Simulation summary

- hydroxylated (-111) face of monoclinic-phase HfO<sub>2</sub> bearing 2.3 terminal and 2.3 bridging OH groups per square nanometer, surface Hf atom (bonded to 6 O and H; 1.7 Å below the adsorbate-free surface's top heavy atom) beside reacted Ta(NMe2)5 (turned into C10H31N5Ta (with H from the slab, on Hf and O)), coverage 0.76 per nm²: HSE06 ΔSCF on r2SCAN+rVV10 geometries (remark: its lab check passed, but had no case like this; other products may be lower; less sure, as electrons probably drifted into a level that the hole pulls down; less sure for a transition metal in a compound) Hf 4f7/2 binding energy shift relative to the substrate peak 0.25 eV